Computed values

Sr2PuRuO6 (P2_1/c, no. 14) / HSE / theoretical minimum direct energy gap 1.45 eV
Ac2ScVO6 (P21/c) / r²SCAN+U / electron effective mass m* 1.70 m₀
Sr3TcH7 (P6_3/mmc, no. 194) / r²SCAN / mean Sr Bader volume 19.9 Å³ / mean Tc Bader volume 17.9 Å³ / mean H Bader volume 12.3 Å³
Y2Fe2C3 (C2/m) / r²SCAN / average volume per atom 12.4 A^3/atom
C10H16N6O4S (P-1, no. 2) / HSE / theoretical minimum direct energy gap 4.98 eV / theoretical SOC-corrected band gap 4.97 eV
Y6Co2Pt (Immm, no. 71) / r²SCAN / occupation n_4d per Y atom 2.1 / barycentre of the filled part of the Y 4d band referenced to the Fermi energy -1.59 eV / occupation n_3d per Co atom 7.9 / barycentre of the filled part of the Co 3d band referenced to the Fermi energy -1.79 eV / occupation n_5d per Pt atom 9.0 / barycentre of the filled part of the Pt 5d band referenced to the Fermi energy -3.44 eV
SrCaZn3 (Cmcm) / r²SCAN / resistivity × MFP, worst axis 21.3 ×10⁻¹⁶ Ω m²
PtAl4Ge (P4/mmm) / r²SCAN / DOS at the Fermi level 0.20 per eV per atom
Hf2Ti3Sb2 (C2/m, no. 12) / r²SCAN / elastic stiffness C11 174 GPa / elastic stiffness C12 90.1 GPa / elastic stiffness C13 58.3 GPa / elastic stiffness C22 155 GPa / elastic stiffness C23 92.3 GPa / elastic stiffness C33 174 GPa
Sr3Au9Ga2 (Immm) / r²SCAN / average interband contribution to Im(ε) in the 800–2500 nm range 44
Zr2Rh5Sn (Pbam, no. 55) / r²SCAN / color coordinate L* 80 / colour parameter a* 0.00 / b* value 1 / CIELAB chroma C* 1
C7H7N5S (C2/c, no. 15) / r²SCAN+rVV10 shifted to the HSE06 gap / threshold energy for direct absorption of 1 per micrometer 3.20 eV / theoretical E_onset − Eg 0.01 eV / threshold energy for direct absorption of 10 per micrometer 3.31 eV / linear absorption coefficient (direct transitions, 589 nm) 0.00 per μm / ideal solar conversion efficiency of a 0.5 micron thick PV cell without phonon-assisted absorption 2.8 %